Computed values

When a B–Cu defect pair (B_Si–Cu_i) in low quartz (SiO2) (charge +1, spin 1/2, about C1 symmetry, nucleus: O with 1 B at 1.59 Å, 1 Si at 1.65 Å and 1 Cu at 1.84 Å, 1.84 Å from the atom with the most spin) is calculated with HSE06, the p-orbital spin population in the atom's PAW sphere is 0.071 electrons.

When Sn on Si's site in Si2N2O (space group Cmc21) (charge -1, spin 1/2, about C1 symmetry, nucleus: N with 2 Si at 1.66 Å and 1 Sn at 2.07 Å, 2.07 Å from the atom with the most spin) is calculated with HSE06 (remark: this charge is never the stable one), the p-orbital spin population in the atom's PAW sphere is 0.098 electrons.

We ran HSE06 on antisite Ga on the N sublattice in GaN (charge 0, spin 1, about C3v symmetry, nucleus: N with 4 Ga at 1.93 to 1.97 Å, 3.25 Å from the atom with the most spin, mean of 6 alike) and found that its p-orbital spin population in the atom's PAW sphere is 0.046 electrons.

When a Cu dopant on a Ti site in rutile (TiO2) (charge 0, spin 3/2, about C1 symmetry, nucleus: O with 2 Ti at 1.87 to 1.98 Å and 1 Cu at 1.97 Å, 1.97 Å from the atom with the most spin, mean of 2 alike) is calculated with HSE06 (remark: a lower, rearranged state exists), the p-orbital spin population in the atom's PAW sphere is 0.110 electrons.